Simulation summary

Bi2Mo3O12 in P21/c, Mo on Bi's site, site 4e at 0.09 0.13 0.42, in the growth that favours it most
functional: r²SCAN with HSE06 band edges
formation energy with Fermi level at valence band top (charge +1): 0.42 eV
formation energy with Fermi level at valence band top (charge -3): 12.62 eV

NbLaCa2O6 in R3, No. 146, antisite La on the Nb sublattice, in the growth that favours it most
functional: r²SCAN with HSE06 band edges
remark: further charges may be stable
formation energy with Fermi level at valence band top (charge -1): 4.49 eV
formation energy with Fermi level at valence band top (charge -2): 5.82 eV